{"compound": "B solute occupying an interstice in the Σ9 (114)/[11̄0] symmetric tilt GB of bcc W", "system": "one B atom per 0.21 nm² of boundary, pulled along its normal at 0 K with the lateral lattice held, 34-site bicrystal 4.5 Å across at its narrowest with boundaries 13 Å apart, strain counted from the clean bicrystal's length, tension positive", "method": "GGA-PBEsol", "remark": "not fully relaxed", "normal stress under 21.75% tensile strain [GPa]": 32.2, "normal stress under 22.5% tensile strain [GPa]": 31.8, "normal stress under 24% tensile strain [GPa]": 32.6}
{"compound": "Σ5 (310)[001] symmetric tilt grain boundary in fcc Ag", "system": "pulled along its normal at 0 K with the lateral lattice held, 40-site bicrystal 4.1 Å across at its narrowest with boundaries 13 Å apart, 450 eV cutoff, strain counted from the clean bicrystal's length, tension positive", "method": "r²SCAN", "remark": "not fully relaxed", "normal stress under 15% tensile strain [GPa]": 6.1}
{"compound": "Σ11 (113)[1-10] symmetric tilt grain boundary in fcc Cu", "system": "pulled along its normal at 0 K with the lateral lattice held, 22-site bicrystal 2.5 Å across at its narrowest with boundaries 12 Å apart, 450 eV cutoff, strain counted from the clean bicrystal's length, tension positive", "method": "RPBE", "remark": "not fully relaxed", "normal stress under 21% tensile strain [GPa]": 11.4}
{"compound": "a perfect crystal of bcc Mo", "system": "pulled normal to (310) at 0 K with the lateral lattice held and no shear, in its smallest cell, which allows no slip, tension positive", "method": "GGA-PBEsol", "normal stress under 31.5% tensile strain [GPa]": 42.5, "normal stress under 33% tensile strain [GPa]": 42.5, "normal stress under 36% tensile strain [GPa]": 42.4, "normal stress under 39% tensile strain [GPa]": 42.4}